Calculated properties

Crystal; Space group; Case; Method; Average volume per atom [Å³/atom]
Zr2HfPb3O9; P4/mmm; P = 10 GPa; GGA-PBE; 13.8
ReMo3S8; P-6m2; (0001) plane strained biaxially by +0.8%; PBE+D3(BJ); 17.4
AlGaInP3; P3m1; -; PET-OMAD-S+D3(BJ) (machine-learned potential); 21.3
ZrSiN2O; Cc; -; MACE-MPA-0 (machine-learned potential); 15.6
RbCdClI2; P4/mmm; at 4 GPa; GGA-PBE; 33.7
PdNa2H4; I4/mmm; -; LDA; 12.1
TaGe; F-43m; -; MACE-MPA-0 (machine-learned potential); 24.2
Cd2Cs2Br3F3; R-3m; -; LDA; 23.5